r2SCAN run on monoclinic hafnium oxide (P2_1/c), (Lu_Hf–F_O) defect complex, 0 charge state, on the oxygen site with 3 hafnium neighbors between 2.04 and 2.14 Å (remark: such values missed their lab check) finished: O 1s XPS binding energy shift from the pristine host (initial-state approximation, one atom 2.2 Å away from the defect center) = -0.05 eV, initial-state O 1s core-level binding-energy shift relative to the perfect crystal, averaged over 2 atoms 2.3 Å from the defect center = -0.26 eV, O 1s XPS binding energy shift from the pristine host (initial-state approximation, one atom 2.7 Å away from the defect center) = -0.25 eV, O 1s XPS binding energy shift from the pristine host (initial-state approximation, one atom 2.9 Å away from the defect center) = -0.19 eV, O 1s XPS binding energy shift from the pristine host (initial-state approximation, one atom 3.1 Å away from the defect center) = 0.08 eV, initial-state O 1s BE shift vs. pristine bulk (one atom at 3.3 Å from the defect center, lower-valued of 2 distinct environments there) = -0.06 eV